Simulation summary

We ran DFT (PBEsol) on Be diffusing along the Rh(111)/TiN(111) CSL interface (Ti termination) (16:13 coincidence cell, rotation angle 13.9°, TiN strained by -0.4% and -0.4%) (remark: the same calculation in r2SCAN missed its lab check; an idealized interface; metastable, as the host can rebuild around the defect) and found that its energy of the Be_Rh–V_Rh pair relative to the most stable Be state there is 1.51 eV.